Compound	Space group	System	Method	Remark	Result
La3ZnAlS7	P63	Mg on Al's site, in the growth that favours it most	r2SCAN with HSE06 band edges	-	formation energy ΔE_f with the Fermi level at the center of the bandgap 0.80 eV
BaRh2Si9	C2/c	Si vacancy, site 4e at 0 0.75 0.25, in the growth that favours it most	r2SCAN with HSE06 band edges	-	formation energy ΔE_f with the Fermi level at the center of the bandgap 1.09 eV
GdFe₀.₅Ni₀.₅O₃	Pnma, no. 62	configurationally random alloy	r2SCAN+U	-	mixing energy 14.8 meV atom⁻¹; mixing enthalpy interaction parameter 0.297 eV per shared site; net spin moment m_s 2.00 Bohr magnetons per atom; volumetric mass density 7.75 g/cc; relative volume deviation from Vegard's law 0.5 %
defect zinc-blende Si₃P₄(1 0 0)	-	outermost layer 2 P, subsurface 2 Si, from the bulk band edges	HSE06 hybrid DFT	-	VBM depth below vacuum 6.01 eV
ZrFe6Ge4	R-3m	(01-12) surface, ending in Ge over 2 Fe	r2SCAN meta-GGA	-	direction-averaged surface stress (tensile positive) 2.1 N/m
zinc-blende gallium arsenide	-	pair made of Li at an interstitial site and an In dopant on a Ga site	HSE06 hybrid DFT	-	magnetic moment (q = +1) 0 μ_B
Ti₂Ni₂GaSb	I4̄2d, no. 122	Ga vacancy	r2SCAN with HSE06 band edges	further charges may be stable	unpaired electron count at charge +3 0.00; unpaired electron count at charge +2 1; unpaired electron count at charge +1 2
yttrium pentaphosphate (YP₅O₁₄)	C2/c, no. 15	H at an interstitial site	r2SCAN with HSE06 band edges	-	(1+/1-) CTL above the VBM 3.89 eV; (1+/1-) CTL below the CBM 3.61 eV
Gd₂AlGe₂(2 0 1̄)	C2/c, no. 15	outermost layer Gd, subsurface Ge	r2SCAN meta-GGA	-	surface formation energy 0.96 J/m²
Ti4C3N	Pm-3m	dilute O solute on N's site	r2SCAN meta-GGA	with a chemical potential of -3.18 eV for the replaced atom	solution enthalpy referenced to the pure solute element -5.20 eV
Al₇BN₈	Cm, no. 8	N on the B site	r2SCAN with HSE06 band edges	-	(1-/2-) CTL above the VBM 3.65 eV; (1-/2-) CTL below the CBM 1.44 eV
Sn0.881S0.119O2	P42/mnm	random alloy	r2SCAN meta-GGA	-	mixing energy -41.9 meV atom⁻¹; mixing enthalpy interaction parameter -1.197 eV per shared site; volumetric mass density 6.37 g/cc; relative volume deviation from Vegard's law 2.8 %